Simulation summary

Formula & Space group & System & Method & Remark & Spin-up minus spin-down electron count in the atom's Voronoi cell [electrons] & d contribution to the site's PAW-sphere spin magnetisation [electrons] \\
\hline
HfO2 & Pca21 & Si on Hf's site next to Zr on Hf's site, charge -1, spin 1/2, about C1 symmetry, nucleus: Hf with 7 O at 2.11 to 2.25 Å, 3.28 Å from the atom with the most spin & HSE & the electron may be partly the host's own & 0.007 & 0.007 \\